Calculated properties

1. In₈P₃As₅ (Pm): HSE06 calculated band-gap energy 0.7 eV